Calculated properties

Calculations on MgHgCd (space group Amm2) with r2SCAN yield a width of the hyperbolic range of photon energy of 0.00 eV, a chroma C* of 1, a lightness L* of 94, a redness a* of -1, a yellowness b* of 0.00 and a least plasma energy over polarisations of 6.30 eV. With r2SCAN, we obtain for Fe2P-type Pt2Ge (space group P-62m) a width of the hyperbolic range of photon energy of 0.19 eV, a chroma C* of 3, a lightness L* of 81, a redness a* of -2, a yellowness b* of 3 and a least plasma energy over polarisations of 3.80 eV.